DFT results

[HSE06+D3(BJ)//r²SCAN+rVV10] 4-atom Ir cluster adsorbed on Si(111) whose top Si atoms each carry one CH3, lowest form found, unreacted with the surface (remark: the same calculation in r2SCAN+rVV10 missed its lab check): E_b = (E_slab + n E_atom − E_cluster/slab)/n = 3.20 eV